formula; space group; system; functional; remark; result
Ge8Se7S; P-1; interstitial H atom, at the chemical potential limit most favorable to the defect; r2SCAN+rVV10 with HSE06 band edges; -; "defect formation energy at the valence band maximum (q = +1) 0.85 eV; defect formation energy at the valence band maximum (q = -1) 2.33 eV"
Zn3MgO4; Pmn21; neutral O vacancy, 4b position, fractional coordinates (0.25, 0.33, 0.12), oxygen-rich conditions; DFT-r2SCAN; -; formation energy 4.57 eV
monoclinic HfO2; P21/c; Al-Lu pair (Al(Hf)–Lu(Hf)); DFT-r2SCAN; the host may rearrange around Al_Hf–Lu_Hf(0); metastable E(0/-) - E_VBM 0.28 eV
Ag2BaO2; I41/amd; Ba self-interstitial; r2SCAN with HSE06 band edges; further charges may be stable; "zero-phonon line (ZPL) for hole capture at q = +1 2.48 eV; relaxation energy for hole capture in charge state +1 0.22 eV; luminescence peak if a centre of charge +1 captures a hole radiatively 2.26 eV; emission FWHM at 300 K for hole capture in charge state +1 0.25 eV"
Al4InAgTe8 (001) surface; C2; top layer Te, then Al, Te, Te and InAl, from the bulk band edges; DFT-HSE06; -; EA 4.18 eV
cubic In2O3; -; N-Ti pair (N(O)–Ti(In)); DFT-r2SCAN; -; "E(3+/2+) - E_VBM 0.30 eV; E(2+/0) - E_VBM 0.96 eV"
baddeleyite-type TaON; -; substitutional W impurity at the Ta site; r2SCAN with HSE06 band edges; -; "zero-phonon line (ZPL) for hole capture at q = 0 2.47 eV; relaxation energy for hole capture in charge state 0 0.41 eV; average phonon energy for hole capture in charge state 0 81 meV; lower-bound Huang-Rhys factor for capture of a hole by the defect with charge 0 5.0; crossing-point barrier for nonradiative multiphonon hole capture by the center in charge state 0 2.63 eV; luminescence peak if a centre of charge 0 captures a hole radiatively 2.06 eV"
CuSrSF; P4/nmm; Cu vacancy, at the chemical potential limit most favorable to the defect; r2SCAN with HSE06 band edges; -; "defect formation energy at the valence band maximum (q = 0) 0.63 eV; defect formation energy at the valence band maximum (q = -1) 0.77 eV"
Rb3Cs2Br5; C2/m; Cs self-interstitial, at the chemical potential limit most favorable to the defect; r2SCAN+rVV10 with HSE06 band edges; -; formation energy ΔEf with the Fermi level at the center of the bandgap -0.73 eV
6H-perovskite Ru2NiBa3O9 (0001) surface; -; top layer a half-occupied layer of Ni, then BaO3; r2SCAN+U; -; vertical relaxation of surface nickel (negative towards the centre of the slab) -0.58 angstrom
Sc2Ba2O5 (10-1) surface; C2/c; top layer Ba, then 2 O, from the bulk band edges; DFT-HSE06; -; EA -0.40 eV
Nb3AgO8; Ibam; interstitial H atom; DFT-HSE06; further charges may be stable; "E(+/0) - E_VBM 2.68 eV; E_CBM - E(+/0) 0.36 eV"